Computed values

| formula | case | theory | remark | result |
|---|---|---|---|---|
| amorphous InGaZnO₄ (a-InGaZnO₄) | O atom (bonded to 1 In and 3 Zn at 1.93 to 2.36 Å), pristine, quenched model 8 | r2SCAN with semicore states | such values missed their lab check; a learned potential made the glass | C_Q(¹⁷O) 1.86 MHz |
| amorphous mixed oxide of indium, gallium and zinc in the atomic proportions 4:1:1 | O atom (bonded to 3 In and 1 Ga; 2.87 Å from the defect) at an O vacancy holding one H (charge -1; as H on metal; the missing O was bonded to 3 In and 1 Ga; nearest metals In at 1.6 Å, In at 1.7 Å, In at 2.5 Å, In at 3.3 Å and In at 3.4 Å) | r2SCAN | such values missed their lab check; a learned potential made the glass; it may ionize in a larger cell; metals trap two of the electrons, and in HSE06 such forms are almost never as stable as charge +1 | C_Q(¹⁷O) -1.92 MHz; asymmetry ηQ of the quadrupole coupling tensor 0.73 |